Calculated properties

- NH2/NH-terminated amorphous Si3N4 (4.3 NH2/nm², 4.3 NH/nm²), reaction AcOH → OAc* + H* (by O-H scission, opening one of the surface's Si-N bonds; AcOH = acetic acid), surface cell area 1.16 nm², p = 10 Pa: transition-state theory on ωB97M-V//r²SCAN+rVV10 (remark: r2SCAN+rVV10 missed its lab check on sticking probabilities; its edge-sharing tetrahedra may be unusually reactive; one patch of a glass that a learned potential made; the slab has a lower form; with estimated vibrations) log10 of the rate constant from the adsorbed state in s⁻¹ at 250 °C 8.9
- wurtzite CoO(0001) with 5.7 bridging OH per nm² (a model of cobalt's native oxide), reaction [C2H3O2]* + MoCl5 → Cl* + [C2H3O2]MoCl4* at a full inhibitor layer of acetic acid (bound by AcOH + OH* → C2H3O2* + H2O; 5.7 per nm²), less one molecule per cell,, 1.40 nm² cell, gas at 10 Pa: transition-state theory on optB88-vdW//r²SCAN+rVV10 (remark: not checked against measurements; from a constrained structure, not a true saddle; its electronic state is in doubt; this method nearly closes the oxide's gap; with estimated vibrations) log10 of the rate constant from the adsorbed state in s⁻¹ at 400 °C 6.5
- clean copper (111) surface, reaction Ru(tmm)(CO)3 → Ru(CO)3* + tmm* (Ru(tmm)(CO)3 = tricarbonyl(trimethylenemethane)ruthenium) at a full inhibitor layer of hexanethiol (bound by HexSH → C6H13S* + ½ H2; 6.1 per nm²), less one molecule per cell,, surface cell area 1.48 nm², p = 10 Pa: transition-state theory on optB88-vdW//r²SCAN+rVV10 (remark: not checked against measurements; a surface atom is drawn up, over an unknown barrier; from a constrained structure, not a true saddle; with estimated vibrations) log10 of the rate constant from the adsorbed state in s⁻¹ at 250 °C -25.4
- amorphous SiO2 surface with an OH density of 4.1 nm⁻², reaction [C4H7O2]* + MoO2Cl2 → Cl* + [C4H7O2]MoO2Cl at a full inhibitor layer of butanoic acid (bound by nPrCOOH + OH* → C4H7O2* + H2O; 3.4 per nm²), surface cell area 1.45 nm², p = 10 Pa: transition-state theory on rev-vdW-DF2//r²SCAN+rVV10 (remark: not checked against measurements; one patch of a glass that a learned potential made; the slab has a lower form; with estimated vibrations) log10 of the rate constant from the adsorbed state in s⁻¹ at 400 °C -0.8